DFT results

MS-B86bl run on K2Cs2OI2 [I4/mmm] (remark: doubtful) finished: hole effective mass (harmonic mean over directions) = 4.930 m_0
PBEsol0 run on BiCa4Te2Br [I4/mmm], at 1.5 GPa finished: atomic volume = 30.1 Å^3/atom
DFT (r2SCAN) run on HgCd5Se3Te3 [P3m1] (remark: doubtful) finished: lattice thermal conductivity κ⊥ (normal to c) at room temperature = 1.888 W/mK
PET-MAD-S 1.6 (machine-learned potential) run on Mg5STe4 [I-4] finished: bulk modulus B0 = 39 GPa
DFT-PBEsol run on In3Al2GaSb6 [P31m] finished: bulk modulus B0 = 47 GPa
DFT (r2SCAN) run on Ba4Ge3O10 [I4/mmm], -1.5% uniaxial strain along [110] finished: lowest optical-branch frequency at the BZ center (negative for an imaginary mode) = 65.50 cm-1
hybrid DFT (HSE06) run on Cr3N [P6_322] finished: average DOS within approximately ±0.2 eV of the Fermi level = 0.623 states/eV per atom
HISS run on CdSr2Ba [I4/mmm] finished: lowest optical-branch frequency at the BZ center (negative for an imaginary mode) = 40.14 cm-1
DFT (LDA) run on Ga2Mg2BaLi2 [R-3m] finished: atomic volume = 22.6 Å^3/atom
DFT-PBEsol run on ZrSiC2 [P6_3mc] finished: bulk modulus B0 = 166 GPa
hybrid DFT (HSE06) run on SrVNiAs2 [I-4m2] (remark: doubtful: it includes the strain energy of another functional's geometry) finished: formation enthalpy = -0.88 eV/atom
SCAN run on In4B2N4AsP [Cm] (remark: doubtful: it includes the strain energy of another functional's geometry) finished: formation enthalpy = -0.19 eV/atom